According to DFT-HSE06, the F_O–Ca_Zr complex in baddeleyite (zirconium dioxide) (charge 0, spin 1/2, on the O site with 3 Zr at a mean 2.09 Å, about C1 symmetry, nucleus: Zr with 7 O at 2.05 to 2.30 Å, 4.03 Å from the atom with the most spin) (remark: this charge is never the stable one) has a local spin population from Voronoi analysis of 0.006 electrons, a s-projected spin magnetization within the atom's PAW sphere of 0.001 electrons, a local p-channel spin population (PAW-sphere projection) of 0.002 electrons and a d-orbital spin population in the atom's PAW sphere of 0.002 electrons.
According to r2SCAN+rVV10, the band of the Hf-O stretch of OH bonded to Hf (mixed with the bend of OH bonded to Hf; the 3rd highest in wavenumber of 3 such; 2 modes per cell) at the reacting site before the step Hf-O-H* + GaMe3 → Hf-O-GaMe2* + CH4 (earlier: HfCl4 binds at O-H and loses Cl as HCl, then H2O replaces the grafted group's Cl with OH, releasing HCl (three times)) on Q³ α-cristobalite SiO2(101) surface (4.9 SiOH nm⁻²) (in-plane cell area of 1.6 nm²) (remark: such values missed their lab check in r2SCAN+rVV10) has a harmonic vibrational frequency (intensity-weighted average) of 546 cm⁻¹ and a harmonic wavenumber after deuteration (H → D) of 496 cm⁻¹.
According to r2SCAN-D4//ωB97X-D3(BJ), the product complex of the gas-phase protolysis Rh(CH2CHCHCH2)Cp + CH3OH → Rh(CH2CHCHCH2)(CH3O) + CpH (multiplicity = 1) (remark: not checked against measurements) has a ΔH_298 with respect to the isolated reactants of 69.3 kJ/mol.
According to r2SCAN+rVV10, a free-standing (011) film of 8 cation layers cut from polar orthorhombic (Pca21) Hf0.5Zr0.5O2 (polar axis c, Hf and Zr in alternate planes, at +1.5% biaxial strain, bare) (remark: not checked against measurements; includes the effect of the field from its faces' net charge; it may have no barrier to the lower form; only metastable) has an excess stress per surface in the direction of the 5.33 Å cell edge (positive values tensile) of -2.39 N/m, a half the slab's total excess 2D stress perpendicular to the 5.33 Å lattice vector (tensile positive) of 3.33 N/m and a magnitude of the excess stress σ_xy per face (x along the 5.33 Å cell edge) of 1.65 N/m.
At the DD-r2SCAN + one-dimensional multiphonon theory with HSE06 coupling level, a Mg_Si center in beta-silicon carbide (total spin moment of 2 μB in the 0 charge state and 1 μB in the -1 charge state) (remark: the carrier changes its orbital on the way; from an extrapolated curve; other routes probably dominate; such values missed their lab check badly, and real capture can be far faster) shows a direct non-radiative multiphonon capture cross-section for holes at 300 K, defect initially in charge state -1 of 1.4e-15 cm².
According to r2SCAN+rVV10, the short-circuited Rh/o-Hf0.5Zr0.5O2/Rh heterostructure (polar Pca2_1 phase, all layers (111)-oriented) (6 cation planes thick, ordered alloy, fcc Rh strained to fit the film, abrupt single-domain model, polarization counted from cubic fluorite, polarized from bottom to top, with one O vacancy just above cation plane 1 from the bottom (by its place in the cubic fluorite), on a site that is threefold in the bulk, one per 45 Å², neutral cell) (remark: not checked against measurements; the vacancy moved to another sort of site, and these values are for that one) has a relaxed vacancy–Zr nearest-neighbor distance of 2.08 Å, a relaxed vacancy–Rh nearest-neighbor distance of 1.71 Å, a relaxed vacancy–O nearest-neighbor distance of 2.16 Å and a relaxed vacancy–Hf nearest-neighbor distance of 2.07 Å.
At the PBEsol ΔSCF on r2SCAN+rVV10 geometries level, a C atom (bonded to 3 H and N; C-N 1.48 Å; one of 2 alike) of intact adsorbed Hf(NEtMe)4 on a-InGaZnO4 with OH coverage of 6.9 nm⁻² (adsorbate coverage of 0.43 per nm²) (remark: its lab check passed, but had no case like this; one small patch, and a learned potential made the glass; the surface is metastable, as it has a lower form; at best metastable, as a reacted form is lower) shows a C 1s binding energy (referenced to the vacuum level of the adsorbate-free surface, calibrated to one measured line) of 290.38 eV.
At the r2SCAN molecular dynamics level, a PKA on the Ga sublattice of cubic gallium antimonide (space group F-43m) (one 11.9 eV recoil event along [1 1 0.17] in a 144-atom cell at 0 K, 4-fold coordinated by Sb, launched 28° from the vector to a bonded neighbour, initial line of flight passing 0.5 Å from the Ga atom 4.3 Å ahead) shows a primary knock-on atom (PKA) kinetic energy E_k at a simulation time of 57.33 fs of 4.24 eV, a primary knock-on atom (PKA) kinetic energy E_k at a simulation time of 89.05 fs of 2.92 eV, a primary knock-on atom (PKA) kinetic energy E_k at a simulation time of 132.29 fs of 0.59 eV, a primary knock-on atom (PKA) kinetic energy E_k at a simulation time of 199.79 fs of 0.21 eV, a primary knock-on atom (PKA) kinetic energy E_k at a simulation time of 289.79 fs of 0.30 eV and a primary knock-on atom (PKA) kinetic energy E_k at a simulation time of 439.79 fs of 0.00 eV.
According to DFT-r2SCAN, the W_Mo–C_S complex in 2H-molybdenum disulphide (space group P63/mmc) (2H polytype, experimental lattice constants, charge state 0) (remark: such values missed their lab check, which had only other elements) has a S 2p binding energy shift relative to defect-free bulk in the initial-state approximation (single atom 3.5 Å from the defect centre) of -0.04 eV, an initial-state chemical shift of the S 2p binding energy with respect to the defect-free host, averaged over 2 atoms located 3.9 Å from the center of the defect of -0.06 eV, an initial-state chemical shift of the Mo 3d binding energy with respect to the defect-free host, averaged over 2 atoms located 4.0 Å from the center of the defect of 0.00 eV, a S 2p binding energy shift relative to defect-free bulk in the initial-state approximation (single atom 4.1 Å from the defect centre) of -0.04 eV and an initial-state chemical shift of the S 2p binding energy with respect to the defect-free host, averaged over 2 atoms located 4.5 Å from the center of the defect of -0.07 eV.
At the level of a mean-field microkinetic model on optB88-vdW//rev-vdW-DF2 (worse than guessing on published processes), the Ru(cymene)(chd)/O3 thermal ALD process for Ru on Ru(10-15) (doses: 10 Pa for 2 s then 100 Pa for 10 s, with 5 s purges, chd: 1,3-cyclohexadiene, cymene: p-cymene) (remark: this model missed its lab check; every site acts as a step edge in the model; the precursor already loosens a ligand as it lands; the model has no sink for the precursor's carbon, so any that stays limits growth; saturation is unsure, as dense layers rebuild the surface; unlimited, CVD-like growth from an endless supply of gas, with solid C favoured) shows a net Ru growth per cycle at 400 °C of 6300 atoms/nm².
According to RPBE//rev-vdW-DF2, the reaction Cu(acac)2(g) → Cu(s) + 15/8 CH3CCH(g) + 2 CH2CO(g) + 3/8 CO2(g) + 5/4 H2O(g) (acac: acetylacetonate) (remark: this method missed its lab check, putting depositions too far uphill) has a ΔE_elec of reaction of 4.56 eV, a reaction free energy ΔG(T = 200 °C, p_i = 1 bar for each gas) of 0.55 eV, a reaction free energy ΔG(T = 300 °C, p_i = 1 bar for each gas) of -0.19 eV and a reaction free energy ΔG(T = 400 °C, p_i = 1 bar for each gas) of -0.93 eV.
At the ωB97X-D3(BJ) level, the reactant complex of the gas-phase oxidative addition Mo(C6H6)(CO)2 + SiH2Cl2 → MoH(SiHCl2)(C6H6)(CO)2 (singlet) shows an interatomic distance R(Si-H) for the bond cleaved during the reaction of 1.47 Å, a Mayer bond index of the Si-H bond that the reaction cleaves of 0.95, a Mo–Si separation for the bond created by the reaction of 3.36 Å, a Mayer bond order of the Mo–Si bond formed in the reaction of 0.08, a Mo–H separation for the bond created by the reaction of 3.49 Å and a Mayer bond order of the Mo–H bond formed in the reaction of 0.00.
At the DFT-r2SCAN level, Mn at the Σ9 (221)[1-10] symmetric tilt grain boundary in fcc Rh (substituting for Rh, 4.62 solute atoms per nm²) shows a min. Mn-Rh interatomic distance, d_min of 2.66 Å, a nearest-neighbor Mn-Mn distance (shortest) of 2.69 Å, a q_Bader(Mn solute) of 0.85 e, a normal expansion relative to the clean grain boundary of 0.00 Å and a moment on the Mn solute atom of 3.74 μB.
At the r2SCAN+rVV10 level, the reaction Si-H + HBr → Si-Br + H2 of one molecule with one Si-H bond in hydrogenated amorphous silicon carbonitride (SiCN:H) with 21% H (modelled as Si46N32C26H28) (at one 1.49 Å bond picked for a low transition state, with the attacked Si bonded to H at 1.49, N at 1.81, C at 1.94 and C at 2.13 Å, and the leaving H to 1 Si) (remark: the glass is a bond-switching model; this glass's gap and easiest reactions may be those of defects; the highest of 2 saddles) shows a transition-state ΔZPE with respect to the free molecule and the bare glass of 0.02 eV.
According to DFT-PBEsol, a single Pt adatom at an A step (with a square microfacet) of Pd(111) (remark: the adatom is metastable, as it's lower once it enters or rearranges the surface) has a distance to the closest Pd atom at the foot of the step of 2.56 Å, a q_Bader at the step foot of -0.16 e and a magnitude of the Hirshfeld-partitioned spin moment at the step foot of 0.00 μB.
At the r2SCAN ΔSCF on r2SCAN+rVV10 geometries level, an N atom (in C10H24N3W; bonded to C and W; accepting an H bond from O; one of 2 alike) of the adsorbed product of the step O-H* + W(NtBu)2(NMe2)2 → O-W(NtBu)2(NMe2)* + HNMe2 on hydroxylated α-Al2O3(0001), with 15.3 bridging OH per nm² (coverage 0.73 per nm²) (remark: its lab check passed, but had no case like this; the product may have lower forms) shows a N 1s binding energy (referenced to the vacuum level of the adsorbate-free surface, calibrated to one measured line) of 400.46 eV.
At the r2SCAN on HSE06 geometries level, Fe on Hf's site in HfSiO4 (space group I41/amd) (charge +1, spin 7/2, about C1 symmetry, nucleus: O with 1 Si at 1.63 Å, 1 Fe at 1.98 Å and 1 Hf at 2.26 Å, 1.98 Å from the atom with the most spin) shows an eQV_zz/h at the ¹⁷O nucleus of -3.34 MHz and a local spin population from Voronoi analysis of 0.120 electrons.
According to ωB97M-V//ωB97X-D3(BJ), the reactant complex of the gas-phase oxidative addition Rh(C2H4)Cp + HF → RhH(C2H4)CpF (multiplicity = 1) (remark: not checked against measurements) has a ΔH_298 with respect to the isolated reactants of -27.9 kJ/mol.
According to r2SCAN-D4/SMD//B3LYP-D4, F⁻-assisted Ge–Si bond oxidation by H2O2 in water for the Ge(SiH3)2(OH)-SiH3 cluster model of SiGe (stepwise oxidation by 1 molar preassociated etchant with 3 added explicit waters) (remark: this method missed its lab check; no saddle was found, so a constrained structure stands in for it) has a free energy of the second transition state (Ge–Si bond breaking) relative to the isolated reactants at 25 °C of 37.2 kJ/mol and a ΔG‡ of TS3 for Si–O formation with H transfer at 25 °C, measured from the separated reactants of 37.0 kJ/mol.
At the DFT-r2SCAN level, an O atom (bonded to 2 Ga and 1 Zn; 2.98 Å from the defect) at an O vacancy with one H 3.6 Å away (charge -1; as H on metal; the missing O was bonded to 1 Ga and 3 Zn; the metals nearest to the vacant site are Zn at 1.2 Å, Ga at 1.6 Å, Zn at 2.4 Å, Ga at 3.0 Å and Ga at 3.5 Å) in amorphous In-Ga-Zn oxide (In:Ga:Zn = 1:3:2) (remark: not checked against measurements; a learned potential made the glass; metals trap two of the electrons, and in HSE06 such forms are almost never as stable as charge +1; without the cell's charged background, about 0.2 eV higher per unit of positive charge; with the core hole its sign may differ) shows a ΔE_B(O 1s, initial state) with respect to the pristine-film O average of -0.54 eV and a ΔE_B(O 1s, initial state) with respect to the same site in the defect-free cell of 0.07 eV.
At the binary-encounter-Bethe (BEB) theory on G0W0 levels//ωB97X-D3(BJ) level, gaseous SbCl2(NMe2) (name: dichloro(dimethylamido)antimony) (remark: not checked against measurements) shows an electron-impact total ionization cross section (TICS) at 10 eV of 0.118 Å², an electron-impact total ionization cross section (TICS) at 12 eV of 0.830 Å², an electron-impact total ionization cross section (TICS) at 15 eV of 3.28 Å², an electron-impact total ionization cross section (TICS) at 20 eV of 7.93 Å², an electron-impact total ionization cross section (TICS) at 30 eV of 14.3 Å² and an electron-impact total ionization cross section (TICS) at 50 eV of 19.0 Å².
At the DFT-HSE06 level, a Si dangling bond (backed by three Si, a centre of the Pb family) with Sb in place of the Si near the interface of SiO2 on Si(001), model 3 (z = 0.9 Å into Si, with z = 0 at interface 1) (remark: one site in one model; not checked against measurements) shows a passivation reaction energy (negative if exothermic) exchanging atoms with rhombohedral Sb and Si (Fermi level at mid-gap of Si) of -0.94 eV.
At the optB88-vdW//rev-vdW-DF2 level, the decomposition of surface-bound Ti(CH3)Cl3 to surface-bound Ti(CH2)Cl3 and H on Al-terminated Al3Ti(110) bearing an H precoverage of 17.1 per nm² (in-plane cell area 1.4 nm²) (remark: the same calculation in rev-vdW-DF2 missed its lab check on clean surfaces' barriers; the search may have missed a lower arrangement of the layer; a lower path may have been missed; any barrier to entering the layer is left out) shows an E_TS − E(gas-phase reactant) of 0.08 eV.
According to r2SCAN+rVV10, a short-circuited Mo(110)/HfO2(001)/Mo(110) capacitor with a polar Pca2_1 film (8 cation planes thick, bcc Mo strained to fit the film, abrupt single-domain model, polarization counted from cubic fluorite, with 1/2 O added for each outermost cation at its top interface, polarized toward the top interface, planes counted from the interface that the polarization points away from) (remark: not checked against measurements) has an average Bader charge of the cations in cation plane 1 of 2.44 e, an average Bader charge of the cations in cation plane 2 of 2.66 e, an average Bader charge of the cations in cation plane 3 of 2.66 e, an average Bader charge of the cations in cation plane 4 of 2.66 e, an average Bader charge of the cations in cation plane 5 of 2.66 e and an average Bader charge of the cations in cation plane 6 of 2.66 e.